Formula, Space group, Case, Functional, Remark, Result
SiC, P6_3mc, "interstitial He at the C core of the vacancy-type Frank partial dislocation, 4H polytype, Burgers vector 1/4[0001], line along ⟨11-20⟩, fault plane (0001), lowest core structure found, one defect per 12.3 Å of line", r2SCAN, -, "d_NN(He), bulk, q = 0 2.01 angstrom; Löwdin partial charge of He in the bulk for the 0 charge state 0.11 e; relaxation volume in the bulk, charge state 0 3.5 Å^3"
Mn at the Σ5 CSL twist boundary on the (001) plane of fcc Cu, -, "substituting for Cu, 3.13 solute atoms per nm²", LDA + Landauer transport, the same calculation in r2SCAN missed its lab check on pure metals' clean boundaries; what a magnetic solute adds depends strongly on the functional; may not be converged, RA_doped − RA_clean 0.125 fΩ m²; resistance-area product 0.285 fΩ m²; electron reflection coefficient R (mean) 24.1 %; Landauer conductance per unit cross-sectional area 0.8430 ×10¹⁵ S/m²
Al(CH3CH(CH2)CH3)(N(CH3)2) adsorbed on Al-terminated D023-ZrAl3(110), -, -, rev-vdW-DF2, -, adsorbate net charge from Bader charge analysis -0.49 e; work function change upon adsorption at one adsorbate per 1.47 nm² -0.30 eV; ω_max of the adsorbate (harmonic) 2988 cm-1
Si(111) surface with each topmost Si atom bonded to one H atom, -, "etch step (*Si)GeBr3 + HBr(g) → *SiH + GeBr4(g) (HBr breaking the last Ge-Si back bond), 1.15 nm² cell", HSE06-D3(BJ)//r2SCAN+rVV10, "its k-points omit Γ, so the gap may be too wide", "theoretical energy gap E_g of the thin slab with its surface states prior to the reaction 1.85 eV; highest occupied level of the slab relative to the vacuum level before reaction -5.91 eV; E_LUMO − E_vac of the slab before reaction -4.06 eV; theoretical post-step slab gap (thin slab, incl. surface states, free of gaseous products) 1.85 eV; highest occupied energy level of the slab relative to vacuum after the reaction step and removal of any gaseous product -5.27 eV; lowest unoccupied energy level of the slab relative to vacuum after the reaction step and removal of any gaseous product -3.42 eV"
"free-standing wz-ZnO(0001) (bulk space group P6_3mc, thickness of 7 cation layers)", -, "2×2 cell, with 2 × (OH⁻ added on the positive face and H⁺ added on the negative face), doped with 1 Ca for Zn per 36 Å² cell, dopants in the middle layers", LDA on r2SCAN+rVV10 geometries, not checked against measurements; sensitive to the arrangement of H; its sign can depend on which middle layer the dopants took, E_vac offset change vs. undoped film (P+ face minus P− face) -0.16 eV
the product complex of the gas-phase ligand exchange Co(acac)2 + BCl3 → Co(acac)Cl + BCl2OC(CH3)(CHC(CH3)(O)), -, quartet; acac: acetylacetonate, ωB97M-V//ωB97X-D3(BJ), not checked against measurements, 298 K enthalpy referenced to the isolated reactants -153.6 kJ/mol
CuAl2, I4/mcm, "free-standing (101) slab, 1.12 nm thick,, 18 atomic layers, both faces Al-terminated and cut 0.34 Å above the next Cu layer, with 4.3 F atoms/nm² adsorbed in an ordered layer on the top face", r2SCAN, -, electronic density of states D(E_F) per atom of the conducting material 0.288 states/(eV atom)
aqueous oxidation of the Si-P bond of SiH2(OH)-PH2 (a cluster model of phosphorus-doped silicon) by H2O2, -, "3 further explicit waters, etchant at 1 mol/L, multistep oxidation", ωB97M-V/SMD//B3LYP-D4, this method missed its lab check, electronic energy of intermediate 1 (adduct) referenced to the infinitely separated reactants 17.8 kJ/mol; second-step (2 H transfers) transition-state electronic energy relative to the reactants at infinite separation 27.5 kJ/mol
reaction Ru(Me-amd)* + H* → Ru* + HMe-amd* on Al/Ru-terminated RuAl(110), -, "HMe-amd: N,N'-dimethylacetamidine, Me-amd: N,N'-dimethylacetamidinate", harmonic transition-state theory on r2SCAN+rVV10//rev-vdW-DF2, "the same calculation in rev-vdW-DF2 missed its lab check on barriers; the saddle is only one stage's, and another may be higher; DFT didn't follow the whole path; the slab's lower magnetic state isn't used", "log10 of the forward rate constant in s⁻¹ at 200 °C, per site at unit coverages -9.2; log10 of the forward rate constant in s⁻¹ at 300 °C, per site at unit coverages -5.6; log10 of the forward rate constant in s⁻¹ at 400 °C, per site at unit coverages -3.1; log10 of the site-normalized backward rate constant in s⁻¹ at unit coverages, 300 °C 3.3"
surface reaction CH3OH_ads → CH2OH_ads + H_ads on Ru(0001) with 5.9 × 10¹⁴ cm⁻² of preadsorbed C2H5, -, 1.02 nm² cell, harmonic transition-state theory on RPBE//rev-vdW-DF2, "the barrier may be too high, as the path starts above the reactants' lowest state", "log10 of the site-normalized backward rate constant in s⁻¹ at unit coverages, 300 °C 7.2; log10 of the reactive sticking probability at 300 °C, assuming no blocking by the layer -19.1"
hydroxylated monoclinic HfO2 (-111) facet with 2.3 terminal OH and 2.3 μ-OH groups per nm², -, "N atom (bonded to 2 C and Al) of intact adsorbed Al(NMe2)3, coverage 0.76 per nm²", r2SCAN ΔSCF on r2SCAN+rVV10 geometries, "its lab check passed, but had no case like this", "N 1s core-level binding energy (CLBE, from the surface's pre-adsorption vacuum level, aligned to one measured peak) 402.15 eV"
α-cristobalite SiO2(101) with 4.9 single silanols per nm², -, "band of the antisymmetric deformation of CH3 bonded to Si (4 modes per cell) at the reacting site after the step O-H* + SiMe3(OEt) → O-SiMe2(OEt)* + CH4, 1.6 nm² cell", r2SCAN+rVV10, such values missed their lab check in r2SCAN+rVV10; the product may have lower forms, harmonic band position averaged over modes with intensities as weights 1445 cm-1; harmonic wavenumber with deuterium substituted for hydrogen 1042 cm-1